DFT results

elpasolite Rb2KGaF6 (Fm-3m, cubic) | HSE06 hybrid DFT | calculated band gap 8.29 eV
MnO(SO4)·H2O (C2/m) | r2SCAN meta-GGA | calculated band gap 1.56 eV
KTlS2 (I4/mcm, tetragonal) | r2SCAN meta-GGA | electronic permittivity by r2SCAN 5.42
Rb2Eu2OTe2 (I4/mmm, tetragonal) | the free ion's multiplets | free f ion's effective moment at 300 K 7.9 μB